Simulation summary

| compound | symmetry | case | method | result |
|---|---|---|---|---|
| gamma-indium(II) selenide | - | silicon interstitial | DD-RSH-CAM | distance from the Si atom to its nearest neighbour, Se (charge +2) 2.72 Å; distance from the Si atom to its nearest neighbour, Se (charge 0) 2.38 Å |
| wurtzite cadmium(II) selenide | P63mc | substitutional silicon on the selenium site | r2SCAN+rVV10 | distance from the Si atom to its nearest neighbour, Se (charge +4) 2.49 Å; displacement of the Si atom from the lattice site (charge +4) 3.21 Å; distance from the Si atom to its nearest neighbour, Se (charge +3) 2.35 Å; displacement of the Si atom from the lattice site (charge +3) 2.06 Å; distance from the Si atom to its nearest neighbour, Se (charge +2) 2.41 Å; displacement of the Si atom from the lattice site (charge +2) 1.92 Å |